DFT results

compound & case & method & electron affinity [eV] \\
\hline
PbFCl-type BaFI(100) & film thickness 11.5 Å & r2SCAN & 1.0 \\